Computed values

tetragonal KGaTe2 (space group I-42d, no. 122) | r2SCAN+rVV10 | E_f: -0.79 eV/atom